First-principles data

hexagonal lanthanum nickel chromium oxide (La2NiCrO6) [P63/mmc, No. 194] by r2SCAN+rVV10 => E_form -2.47 eV atom⁻¹
Lu10Mn12CuC18 [Cm] by DFT-r2SCAN => E_form -0.32 eV atom⁻¹
cotunnite-type BaBrCl by r2SCAN+rVV10 => E_form -2.83 eV atom⁻¹
hexagonal cesium radium iodide (CsRaI3) [P63/mmc, No. 194] by r2SCAN+rVV10 => E_form -1.90 eV atom⁻¹
monoclinic sodium bismuth mercury oxide (Na4Bi2HgO8) [P2/m, No. 10] by DFT-r2SCAN => E_form -1.25 eV atom⁻¹
TlBiF6 [R-3] by DFT-r2SCAN => E_form -2.24 eV atom⁻¹
Y8Si3I8 [R-3m] by DFT-PBE => E_form -1.14 eV atom⁻¹
monoclinic potassium lutetium chloride (K3LuCl6) [P21/c, No. 14] by DFT-PBE => E_form -2.16 eV atom⁻¹
tetragonal titanium nitride (Ti4N5) [I4/m, No. 87] by DFT-r2SCAN => E_form -1.73 eV atom⁻¹
orthorhombic potassium nickel oxide (K2NiO3) [Imma, No. 74] by r2SCAN+U => E_form -1.23 eV atom⁻¹
tetragonal thallium copper iron selenide (Tl2Cu3FeSe4) [P42/mcm, No. 132] by r2SCAN+rVV10 => E_form -0.37 eV atom⁻¹
orthorhombic magnesium cadmium sulfide (Mg3CdS4) [Pmmm, No. 47] by r2SCAN+rVV10 => E_form -1.44 eV atom⁻¹